Simulation summary

Pt3Si (C2/m), interstitial F / r²SCAN (remark: with the framework broken) / single-atom fluorine binding energy in the host 0.22 eV